DFT results

Q: What does r2SCAN give for Ca₃In₃Ga (C2/m)?
A: The Ca 3d partial density of states at the Fermi level per eV per Ca atom is 0.32, the In 5s partial density of states at the Fermi level per eV per In atom is 0.029, the In 5p partial density of states at the Fermi level per eV per In atom is 0.47, the Ga 4s partial density of states at the Fermi level per eV per Ga atom is 0.011 and the Ga 4p partial density of states at the Fermi level per eV per Ga atom is 0.30.